Computed values

According to DFT-LDA, orthorhombic PdNi3B2 (Fmm2) (+1% strain applied along the [100] axis) has a density of states N(E) averaged over approximately E_F ± 0.2 eV of 0.572 states/eV per atom. At the r²SCAN level, phi-AgIn2 (ε = +1.5% along [001], all other strain components zero) shows a ⟨d_NN⟩ of 2.950 Å and a longest center-to-vertex distance in the Ag coordination polyhedron of 2.970 Å. At the PET-OMat-S (machine-learned potential) level, cubic TiTa2Mo (F-43m) shows an enthalpy of formation of 0.00 eV atom⁻¹. At the B3PW91 level, rhombohedral CrVF6 (R-3) shows a computed E_gap of 3.61 eV. According to r²SCAN, tetragonal Cu2CdGeTe4 (I-42m) (-1% strain applied along the [001] axis) has a strain energy E_s of 0.367 meV per atom and a uniaxial normal stress (compression negative) of -0.365 GPa. At the r2SCAN+rVV10 level, HfW4Se10 (P-3m1) shows a cell volume per atom of 21.5 Å³ per atom. According to OFR2, cubic In2CuSn (Fm-3m) (under 4 GPa) has a computed E_gap of 0.00 eV. According to r²SCAN, tetragonal GaSnBi (I4mm) (-0.5% equibiaxial strain in (100)) has a density of states N(E) averaged over approximately E_F ± 0.2 eV of 0.481 states/eV per atom, a ⟨v_F⟩ of 11.42 10⁵ m/s, a strain energy E_s of 0.319 meV per atom and a mean biaxial stress (tension positive) of -0.321 GPa.